DFT results

When tetragonal ZrO₂ ([110] axis strained uniaxially by +0.75%) is calculated with DFT-PBEsol, the energy relative to the unstrained cell is 0.790 meV/atom and the uniaxial stress, positive in tension is 3.152 GPa.
We ran GFN1-xTB (tight binding) on WS₂ (P6₃/mmc) (+3.6% (0001) biaxial strain) and found that its energy relative to the unstrained cell is 30.70 meV/atom and its mean in-plane stress, positive in tension is 7.566 GPa.